Computed values

Calculations on rhombohedral CdZnO₂ (cadmium zinc oxide) [R3m] with PET-OMat-S (machine-learned potential) (remark: without LO-TO splitting) yield a highest-frequency Γ mode without LO–TO splitting of 515 cm⁻¹.